Simulation summary

| formula | space group | case | theory | result |
|---|---|---|---|---|
| Ca1 F6 U1 | Amm2, #38 | - | r2SCAN+U | V/N 12.5 Å3/atom |
| Cs1 Pb1 Pd3 Se2 | R-3m, #166 | - | r2SCAN | enthalpy of formation -0.57 eV per atom |
| Ag1 Nb1 Se2 | P63/mmc, #194 | - | HSE06 with spin-orbit coupling | ΔEg (smallest vertical gap minus band gap, HSE06 with SOC) 0.55 eV; spin–orbit lowering of the HSE06 gap Eg 0.01 eV |
| K3SrNiGe | P4/nmm | - | r2SCAN | enthalpy of formation -0.22 eV per atom |
| Au1 Ba2 Bi1 | Fm-3m, #225 | - | r2SCAN+rVV10 | V/N 35.5 Å3/atom |
| YThZr | I4mm | - | r2SCAN | density ρ 7.84 g/cm³; atomisation energy per atom 5.13 eV per atom; N(EF) 0.995 per eV per atom |
| ZnP5S3 | P-1 | gap: HSE06, wavelength: 589, thickness: 500 | r2SCAN+rVV10 | calculated Kane energy at the minimum direct band gap 1.57 eV |
| NaSb(BO3)2 | R-3 | - | r2SCAN | density ρ 4.08 g/cm³; atomisation energy per atom 5.51 eV per atom |